Crystal  Symmetry  Case  Theory  Result
TiMoN2  P-3m1  (10-10) surface, 9.8 Å film  MACE-MPA-0 (machine-learned potential)  surface energy per unit area 1.45 J/m^2
zinc-blende SnC  F-43m  -  DFT-LDA  average volume per atom 15.5 Å³ per atom